{"formula": "freestanding (001)-oriented monoclinic ZrO2 (P21/c) thin film with a thickness of 6 cation layers", "case": "1 Y_Zr and 1 H_i in a bare 2×1 cell of 54 Å², dopants in the first subsurface cation layer", "xc": "r²SCAN on r²SCAN+rVV10 geometries", "remark": "not checked against measurements", "energy of solution with bixbyite Y2O3 and H2O as reactants and monoclinic ZrO2 as product [eV per Y]": -0.666, "change in vacuum-level offset upon doping (face nearer the dopants minus far face) [eV]": -0.30}
{"formula": "the aqueous cleavage of the Si-N bond of Si(OH)3-NHSi(OH)3 (a cluster model of silicon nitride) by H3PO4", "case": "3 further explicit waters, etchant at 1 mol/L, an alternative to the lowest path found, associative path", "xc": "r²SCAN-D4/SMD//B3LYP-D4", "remark": "this method missed its lab check; ωB97M-V's Si-N barriers are far below those from measured etch rates", "maximum Gibbs energy rise from the reactants or any minimum to a later transition state at 25 °C [kJ/mol]": 25.7}
{"formula": "TS3 for water cleavage of the Si–N bond in SiF3–N(SiH3)2, a silicon nitride cluster model, in aqueous solution", "case": "4 further explicit waters, in pure water, associative path; at this point: H transfer", "xc": "B3LYP-D4/C-PCM", "silicon–nitrogen separation along the bond to the leaving group [Å]": 1.827, "absolute value of the imaginary frequency [cm^-1]": 1026}
{"formula": "SiO2/Si(001) under 1.5% biaxial compressive strain", "case": "O atom (bonded to 2 Si at 1.65 to 1.68 Å with an angle of 137°; 2.9 Å from the defect's centre; 0.5 Å into the Si from the interface) at a Si vacancy (charge 0; 2.1 Å into the Si from the interface) in a stack", "xc": "HSE06", "remark": "one small model of the interface", "O IAO charge (ground state) [e]": -0.88}
{"formula": "intermediate in the aqueous oxidation of the Si-H bond of Si(OSiH3)2(SiH3)-H (a cluster model of silicon's native oxide) by ClO⁻", "case": "3 further explicit waters, etchant at 1 mol/L, multistep oxidation; at this point: adduct", "xc": "B3LYP-D4/C-PCM", "silicon–hydrogen separation along the bond to the leaving group [Å]": 1.484}
{"formula": "PtAl2", "sg": "Fm-3m", "case": "Sc on Al's site, rich limits set by the pure elements or spontaneous vacancies, ignoring other compounds", "xc": "PBEsol on r²SCAN geometries", "remark": "not checked against measurements", "Sc impurity formation energy in the Pt-rich limit, referenced to bulk Sc [eV]": -1.33, "Sc impurity formation energy in the Al-rich limit, referenced to bulk Sc [eV]": -0.03}
{"formula": "an As vacancy with added F near the interface of Al2O3 on cation-terminated In0.5Ga0.5As(001)", "case": "7.9 Å into the In0.5Ga0.5As from interface 1, the upper cation-terminated (001) face of In0.5Ga0.5As against Al2O3", "xc": "HISS", "remark": "one site in one model; shallow levels aren't counted", "preferred charge state in the p-type limit (Fermi level at the In0.5Ga0.5As VBM) [e]": 2, "stable defect charge state at EF = EC of In0.5Ga0.5As [e]": 0.00}
{"formula": "alpha-quartz silica", "case": "germanium-boron pair (Ge_Si–B_Si), M_tot = 1 μ_B at q = -2, M_tot = 0 μ_B at q = -3, metastable state at q = -2", "xc": "r²SCAN", "remark": "it has rearranged away from the named sites; one charge is never the lowest (negative U); the pair isn't bound at some charges; an unsure charge correction; such values missed their lab check", "lattice relaxation energy in charge state -2, starting from the relaxed structure of charge state -3 [eV]": 1.24, "SHR in charge state -2, from the geometry of charge state -3": 30, "effective harmonic phonon energy of the q = -2 potential energy curve in the -2/-3 configuration coordinate diagram [meV]": 33, "lattice relaxation energy in charge state -3, starting from the relaxed structure of charge state -2 [eV]": 1.42, "SHR in charge state -3, from the geometry of charge state -2": 34, "effective harmonic phonon energy of the q = -3 potential energy curve in the -2/-3 configuration coordinate diagram [meV]": 35}
{"formula": "H3PO4-induced splitting of Sc(OH)2(H2O)-NHSc(OH)2(H2O) (ScN model cluster) at its Sc–N bond under aqueous conditions", "case": "3 additional explicit water molecules, 1 M etchant, pathway in which the metal first binds the incoming group", "xc": "ωB97M-V/SMD//B3LYP-D4", "remark": "this method missed its lab check; the metal has fewer neighbors than in many solids, so may react far more easily than its film; the metal may hold too few waters; ωB97M-V's barriers on metals are below measured ones; forms with a further bridge, which can be much lower, were left out", "effective activation Gibbs energy at 25 °C (maximum rise above the lowest preceding minimum, reactants and off-path minima included) [kJ/mol]": 66.3, "log10 of the reaction rate per bond in 1/s from the Eyring equation at 25 °C with 1 M etchant": 1.2}
{"formula": "α-Ga2O3 (R-3c) with Ta on 3.12% of the Ga sites (1.3×10²¹ cm⁻³)", "case": "periodic array of neutral dopants, at the undoped r2SCAN lattice, site symmetry 1, no spin-orbit coupling", "xc": "r²SCAN", "remark": "not checked against measurements; another form is close in energy, and other methods may prefer it", "EF − E_CBM of the pure host at equal electron concentration with a homogeneous compensating background charge [eV]": 1.284}
{"formula": "F-transfer step from adsorbed BF2 to the Ir(100) surface, BF2* → BF* + F*", "xc": "optB88-vdW//rev-vdW-DF2", "remark": "not checked against measurements", "ΔE of reaction with adsorbates at infinite separation [eV]": 0.31}
{"formula": "m-zirconia", "case": "scandium-nitrogen pair (Sc_Zr–N_O), charge +1, spin 1/2, on the O site with 3 Zr at a mean 2.09 Å, about C1 symmetry, nucleus: Zr with 7 O at 2.04 to 2.29 Å, 3.11 Å from the atom with the most spin", "xc": "r²SCAN on HSE06 geometries", "remark": "the isotropic part lacks core polarization; in a test radical the isotropic part was over 25% off the all-electron value", "axial hyperfine parameter b of ⁹¹Zr (defined by A∥ = a + 2b) [MHz]": -2.83}
{"formula": "amorphous Al2O3 on amorphous In3GaZn2O8", "case": "O vacancy with added 2 H (charge +4; 6.8 Å into the amorphous In3GaZn2O8 from the interface; nearest its centre are O at 1.4 Å, In at 2.0 Å and In at 2.0 Å) in a stack", "xc": "PBEsol on HSE06 geometries", "remark": "atoms' shifts narrowly missed their lab check; one small model of the interface; includes a wider rearrangement of the stack; an unsure alignment; the passivant doesn't stay bonded at the defect; the defect has rebonded away from its first site", "defect-induced initial-state O 1s CLS of a single atom at 3.9 Å from the centre of the defect [eV]": 0.46, "defect-induced initial-state Zn 2p CLS of a single atom at 4.0 Å from the centre of the defect [eV]": 0.58, "defect-induced chemical shift of the indium 3d binding energy (initial state, one atom, lower-valued of 2 environments at 4.5 Å from the defect centre) [eV]": 0.27, "initial-state In 3d BE shift due to the defect for the atom with the higher of 2 distinct values 4.5 Å from its center [eV]": 0.50, "defect-induced initial-state O 1s CLS of a single atom at 4.5 Å from the centre of the defect [eV]": -0.17, "defect-induced initial-state In 3d CLS of a single atom at 4.7 Å from the centre of the defect [eV]": 0.51}
{"formula": "antiparallel bilayer of CdI2-type ZnCl2 on HfS2 with its upper layer shifted 7/12 of the cell's long diagonal from AbC CbA stacking", "case": "sites lettered from the bottom, anions upper-case, strained to a shared lattice, AbC AcB at 1/3", "xc": "r²SCAN+rVV10", "remark": "not checked against measurements", "stacking energy with respect to AbC AcB [meV per unit cell]": 12.34, "interlayer separation measured between the facing planes of atoms [Å]": 3.177, "potential step (top vacuum minus bottom vacuum) [mV]": 61.4}
{"formula": "a-In–Ga–Zn–O with cation ratio In:Ga:Zn = 1:2:1", "case": "36 Ga atoms, quenched, defect-free, sample ID 5", "xc": "r²SCAN with semicore states", "remark": "such values missed their lab check; a learned potential made the glass", "mean abs(C_Q) of Ga-71 over all sites [MHz]": 18.7, "⟨abs(C_Q)⟩ of ⁷¹Ga over the 27 sites with 4 Ga–O bonds each [MHz]": 19.4, "⟨abs(C_Q)⟩ of ⁷¹Ga over the 9 sites with 5 Ga–O bonds each [MHz]": 16.5}
{"formula": "intermediate in the aqueous cleavage of the Si-O bond of Si(CH3)2(OH)-OH (a cluster model of a low-k organosilicate) by acid hydrolysis with H3O⁺", "case": "3 further explicit waters, etchant at 1 mol/L, associative path; at this point: adduct", "xc": "ωB97M-V/SMD//B3LYP-D4", "bond order (Wiberg) of the Si–O linkage to the departing fragment": 0.40, "IAO-derived charge of the silicon center [e]": 1.66, "IAO partial charge of the leaving oxygen atom [e]": -0.69}